Computed values

Ag$_8$In$_8$AsTe$_7$S$_7$At (P1, No. 1) | DFT-r2SCAN | density 5.61 g/cc | decomposition energy ΔE$_d$ (compound minus competing phases) 47 meV atom⁻¹
Ni2Pt9CuZn3Al (Pmmm) | DFT-r2SCAN | density 16.03 g/cc | decomposition energy ΔE$_d$ (compound minus competing phases) 33 meV atom⁻¹ | cohesive energy 4.97 eV atom⁻¹ | D(E$_F$) 0.55 per eV per atom
Cu2BeGeS4 (I-42m) | r2SCAN+rVV10 | density 4.12 g/cc | decomposition energy ΔE$_d$ (compound minus competing phases) 24 meV atom⁻¹ | cohesive energy 4.17 eV atom⁻¹
AlV(P$_2$O$_7$)$_2$ (P2$_1$, No. 4) | r2SCAN+rVV10 | density 3.06 g/cc | decomposition energy ΔE$_d$ (compound minus competing phases) 22 meV atom⁻¹ | cohesive energy 5.65 eV atom⁻¹
YCuAs$_2$ (P4/nmm, No. 129) | r2SCAN+rVV10 | density 6.79 g/cc | decomposition energy ΔE$_d$ (compound minus competing phases) -41 meV atom⁻¹ | cohesive energy 4.61 eV atom⁻¹ | D(E$_F$) 0.19 per eV per atom
MgNb2O4 (Cc) | DFT-r2SCAN | density 5.79 g/cc | cohesive energy 6.44 eV atom⁻¹
LiNi$_2$Sb (Fm$\bar{3}$m, No. 225) | HSEsol | density 8.13 g/cc | decomposition energy ΔE$_d$ (compound minus competing phases) -6 meV atom⁻¹
Sc$_2$WO$_6$ (Pbcn, No. 60) | r2SCAN+U | density 5.91 g/cc